{"formula": "FeMnSi2", "sg": "P2_1, No. 4", "xc": "r²SCAN", "F2 uptake by weight in the first reaction step [%]": 17.1}